Computed values

1. α-aluminium oxide, point defect V_Al, charge -2, spin 1/2, about C1 symmetry, nucleus: O with 4 Al at 1.84 to 1.98 Å, 2.62 Å from the atom with the most spin: r²SCAN on HSE06 geometries ¹⁷O C_Q 2.02 MHz, Voronoi spin population of the atom 0.021 electrons
2. HfO2 (space group Pca21), C on O's site, charge +3, spin 1/2, on the O site with 4 Hf at a mean 2.18 Å, about C1 symmetry, nucleus: O with 1 C at 1.39 Å and 3 Hf at 2.15 to 2.44 Å, 1.39 Å from the atom with the most spin: r²SCAN on HSE06 geometries (remark: the electron may be partly the host's own) ¹⁷O C_Q -6.76 MHz, Voronoi spin population of the atom 0.089 electrons
3. InGaZnO4 (space group P2/m), S on O's site, Ga and Zn ordered in rows, charge +1, spin 1/2, on the O site with 2 Ga and 2 Zn at a mean 2.03 Å, about Cs symmetry, nucleus: O with 2 Ga at 1.89 Å and 1 Zn at 2.02 Å, 2.92 Å from the atom with the most spin: r²SCAN on HSE06 geometries (remark: this charge is never the stable one) ¹⁷O C_Q 6.18 MHz, Voronoi spin population of the atom 0.037 electrons
4. low quartz (silicon dioxide), (V_Si + H_i) complex, charge -2, spin 1/2, about C1 symmetry, nucleus: O with 1 Si at 1.64 Å, with the most spin: r²SCAN on HSE06 geometries ¹⁷O C_Q -12.9 MHz, Voronoi spin population of the atom 0.853 electrons
5. monoclinic zirconium oxide, point defect N_i, charge 0, spin 1/2, about C1 symmetry, nucleus: O with 3 Zr at 2.05 to 2.13 Å, 3.68 Å from the atom with the most spin: r²SCAN on HSE06 geometries (remark: this charge is never the stable one) ¹⁷O C_Q -0.83 MHz, Voronoi spin population of the atom 0.010 electrons